{"formula": "InGaZnO4 (amorphous, quench rate = 3 K/ps)", "case": "In atom (bonded to 6 O; 3.51 Å from the defect) at an O vacancy (charge +2; the missing O was bonded to 1 In, 1 Ga and 2 Zn; nearest metals Zn at 2.2 Å, In at 2.5 Å, Ga at 2.7 Å, Zn at 3.0 Å and In at 3.5 Å)", "xc": "HSE06 on r2SCAN geometries", "remark": "such values missed their lab check, which had only other elements; a learned potential made the glass; includes a lasting rearrangement of the glass", "quadrupole coupling C_Q of ¹¹⁵In [MHz]": 98}